According to GGA-PBEsol, CdY3N [Pm-3m] (remark: without LO-TO splitting) has a maximum zone-center phonon frequency (no LO-TO splitting) of 372 1/cm.
At the GGA-PBEsol level, Ag<sub>2</sub>CdGeS<sub>4</sub> [I-4, No. 82] (under biaxial strain of +0.75% in the (001) plane) (remark: without LO-TO splitting) shows a maximum zone-center phonon frequency (no LO-TO splitting) of 356 1/cm.
At the PET-OMAD-S (machine-learned potential) level, SrCaRh<sub>4</sub>Sn<sub>4</sub> [Cmmm, No. 65] (+3% strain along the [001] axis, no transverse cell relaxation) (remark: without LO-TO splitting) shows a maximum zone-center phonon frequency (no LO-TO splitting) of 223 1/cm.
According to PET-OMAD-S (machine-learned potential), ScZrV<sub>2</sub>As<sub>2</sub> [I4mm, No. 107] (remark: without LO-TO splitting) has a maximum zone-center phonon frequency (no LO-TO splitting) of 285 1/cm.
According to GGA-PBEsol, Rb<sub>2</sub>Ga<sub>2</sub>SiGe [P-6m2, No. 187] (remark: without LO-TO splitting) has a maximum zone-center phonon frequency (no LO-TO splitting) of 356 1/cm.
According to GGA-PBEsol, Ca2Li3 [P-3m1] (remark: without LO-TO splitting) has a maximum zone-center phonon frequency (no LO-TO splitting) of 381 1/cm.
According to PET-OMat-S (machine-learned potential), AgCuHgGeS<sub>4</sub> [I-4, No. 82] (remark: without LO-TO splitting) has a maximum zone-center phonon frequency (no LO-TO splitting) of 342 1/cm.
According to GFN1-xTB (tight binding), WSe<sub>3</sub> [Im-3, No. 204] (under biaxial strain of -3% in the (001) plane) (remark: without LO-TO splitting) has a maximum zone-center phonon frequency (no LO-TO splitting) of 325 1/cm.